Task: estimate the r2SCAN meta-GGA result for Co at the [1-210](20-21) STGB in hcp Ru (tilt axis [1-210], boundary plane (20-21)) (substituting on the most compressed Ru site, one solute atom per 0.72 nm²) (remark: this method missed its lab check).
Answer: segregation energy from a substitutional site in bulk Ru (negative if bound) -0.21 eV